DFT results

| formula | symmetry | theory | mean atomic volume of the MLFF-optimized structure [Å³/atom] | MLIP formation energy (MLIP-relaxed structures) [eV/atom] | energy relative to competing phases from a machine-learning potential at its own optimized geometries [meV/atom] |
|---|---|---|---|---|---|
| orthorhombic Ti₃O₄ | Cmcm | the learned potential PET-MAD, at its own relaxed structure and not DFT's | 9.78 | -3.017 | 75 |